First-principles data

NbCr2Si6 (space group C222), -1% biaxial strain in the (001) plane | PET-MAD-S 1.6 (machine-learned potential) | average volume per atom: 12 A^3/atom
monoclinic Al4Pt3 (space group C2/m, No. 12) | DFT-PBEsol | average volume per atom: 15 A^3/atom
orthorhombic Ge2N4Si (space group Imma, No. 74) | DFT-PBEsol | average volume per atom: 9 A^3/atom
trigonal Mg3SSeTe (space group P3m1, No. 156) | PET-OMat-S (machine-learned potential) | average volume per atom: 28 A^3/atom